First-principles data

1. short-circuited IrO$_{2}$(100)/ZrO$_{2}$(001)/IrO$_{2}$(100) capacitor with O-terminated electrodes and monoclinic P21/c ZrO$_{2}$, 8 cation planes thick, clamped to the polar phase's lattice, twofold axis a along the polar phase's long axis, rutile IrO2 strained to fit the film, single domain: PBEsol on r2SCAN+rVV10 geometries (remark: not checked against measurements; an electrode reconstructed) magnitude of E$_{⊥}$ in the film 0.0 MV/cm
2. O vacancy with added H near the amorphous La$_{2}$O$_{3}$/amorphous SiO$_{2}$ interface, in the amorphous SiO$_{2}$, 1.6 Å away from interface 1: HISS (remark: one site in one model; a metastable level in HSE06; the same calculation in HSE06 missed its lab check) (0/-1) charge transition level above the VBM of amorphous La$_{2}$O$_{3}$ 3.35 eV
3. H abstraction from adsorbed SiH$_{2}$OC(CF$_{3}$)(CHC(CF$_{3}$)(O)), giving SiHOC(CF$_{3}$)(CHC(CF$_{3}$)(O))* + H*, on Ir(100): harmonic transition-state theory on RPBE//rev-vdW-DF2 (remark: no saddle was found on the path) log₁₀ of the forward rate constant k$_{f}$ (s⁻¹) at 200 °C 13.0, log₁₀ of the forward rate constant k$_{f}$ (s⁻¹) at 300 °C 13.1, log₁₀ of the forward rate constant k$_{f}$ (s⁻¹) at 400 °C 13.1, log10 of the reverse rate coefficient in s⁻¹ per surface site at 300 °C, for unit coverages of the reacting species 1.4
4. amorphous In-Zn oxide (In:Zn = 2:1), O atom (bonded to 2 In and 2 Zn; 3.43 Å from the defect) at interstitial H (charge -1; as a hydroxyl; nearest metals Zn at 2.4 Å, Zn at 2.5 Å, Zn at 2.5 Å, Zn at 2.6 Å and In at 3.0 Å): r2SCAN meta-GGA (remark: such values missed their lab check; a learned potential made the glass; it may ionize in a larger cell; metals trap two of the electrons, and in HSE06 such forms are almost never as stable as charge +1) ¹⁷O quadrupole coupling constant (C_Q) 1.28 MHz, asymmetry parameter η of the electric field gradient tensor 0.73
5. pristine (10$\bar{1}$0)-oriented slab of wurtzite-phase ZnO, surface Zn atom (bonded to 3 O, and to Cl of the adsorbate; level with the adsorbate-free surface's top heavy atom; one of 3 alike) beside the adsorbed product of the step SiCl3* → SiCl2* + Cl* (earlier: Si2Cl6 dissociates at its bond to SiCl3; SiCl3 = trichlorosilyl), adsorption density 0.75 nm⁻²: HSE06 ΔSCF on r2SCAN+rVV10 geometries (remark: its lab check passed, but had no case like this; its calibration, in a metal, may not carry over; the product may have lower forms) Zn 2p3/2 binding energy (referenced to the vacuum level of the adsorbate-free surface, calibrated to one measured line) 1026.40 eV
6. HfO$_{2}$ in the tetragonal P42/nmc structure with Sr replacing 6.25% of the cations, charge-balanced by vacancies on 3.12% of the O sites, film constrained in plane to the (111) net of the polar phase, biaxially strained by -2%, own lowest-energy orientation, alloy modeled by one Hf$_{30}$Sr$_{2}$O$_{62}$ SQS: DFT (PBEsol) (remark: the same calculation in r2SCAN+rVV10 missed its lab check; the tetragonal cell is distorted, and is tetragonal only on average) energy difference from the polar Pca2_1 film, E − E$_{film}$(Pca2_1) -34.4 meV per formula unit
7. ZrO$_{2}$ (Pca2₁) doped with Ce at 12.5% of the cation sublattice, film orientation (111), +2% biaxial strain, single quasi-random Zr$_{28}$Ce$_{4}$O$_{64}$ supercell, lowest unconstrained path located for switching 32 formula units: DFT (PBEsol) (remark: not checked against measurements; its saddle is one of uniform reversal) polarization switching barrier 10.5 meV per formula unit
8. adsorbate-free AlN(10$\bar{1}$0), ordered monolayer of the amine C12H27N (R-NH2 → RNH2*, R = dodecyl), coverage 2.59 molecules nm⁻², 2 per surface cell: r2SCAN+rVV10 on rev-vdW-DF2 geometries (remark: this kind of calculation missed its lab check; such changes were mostly too negative; protons moved, so the layer isn't quite the equation's product) Φ$_{coated}$ − Φ$_{uncoated}$ (step in E$_{vac}$ at zero band bending) -0.91 eV
9. rock-salt magnesia, Rh dopant on a Mg site (Rh$_\text{Mg}$), net magnetization 0 μB (q = +1), 1 μB (q = 0): DD-r2SCAN (remark: such barriers missed their lab check, and real ones can be far lower) Marcus-theory energy barrier to electron capture, initial charge +1 0.77 eV, hole capture barrier E$_{b}$ (classical, CCD, initial charge state q = 0) 1.65 eV, Marcus barrier for hole capture in charge state 0 1.16 eV
10. clean germanium (111) surface with a 2×2 array of adatoms, reaction AlCl3(g) → AlCl2* + Cl* (dissociative adsorption; AlCl2 goes to the Ge rest atom and Cl to the Ge adatom) at an adatom and the nearest rest atom (bare Ge and bare Ge), 1.66 nm² supercell: transition-state theory on RPBE//r2SCAN+rVV10 (remark: r2SCAN+rVV10 missed its lab check on barriers; the saddle may be that of another motion) log10 of the reaction rate per free site in s⁻¹ from the gas at 1 Torr and 500 °C 0.7, log10[k(300 °C)/s⁻¹], starting from the adsorbed state 6.3, log10[k(400 °C)/s⁻¹], starting from the adsorbed state 7.2, log10[k(500 °C)/s⁻¹], starting from the adsorbed state 7.9
11. outward diffusion of F at the Si/Ti-terminated TiSi(210) surface, axes b < c < a, 1.0 F atoms/nm², from its most stable site up to 2.15 Å deep to that on the surface: rev-vdW-DF2 + harmonic transition-state theory (remark: not checked against measurements; a host atom moved far off its site) log10 k (k in s⁻¹) at 200 °C 8.3, log10 k (k in s⁻¹) at 300 °C 9.1, log10 k (k in s⁻¹) at 400 °C 9.6
12. ordered Hf$_{0.5}$Zr$_{0.5}$O$_{2}$ [No. 7], Ag dopant on a Hf site (Ag$_\text{Hf}$), -1 charge state, polar o-phase, Hf and Zr ordered on alternate (001) planes: r2SCAN meta-GGA (remark: such values missed their lab check) oxygen 1s initial-state core-level shift (CLS) in binding energy with respect to the pristine crystal, for the one atom with the lower value among 2 inequivalent types 2.0 Å from the center of the defect 0.48 eV, initial-state ΔE$_{B}$(O 1s) w.r.t. perfect crystal (one atom at r = 2.0 Å from defect center, higher-valued of 2 site types at this r) 0.62 eV, oxygen 1s initial-state core-level shift (CLS) in binding energy with respect to the pristine crystal, for the one atom with the lower value among 2 inequivalent types 2.1 Å from the center of the defect 0.26 eV, initial-state ΔE$_{B}$(O 1s) w.r.t. perfect crystal (one atom at r = 2.1 Å from defect center, higher-valued of 2 site types at this r) 0.47 eV, O 1s binding energy shift relative to defect-free bulk in the initial-state approximation (single atom 2.4 Å from the defect centre) -0.51 eV, O 1s binding energy shift relative to defect-free bulk in the initial-state approximation (single atom 2.6 Å from the defect centre) -0.71 eV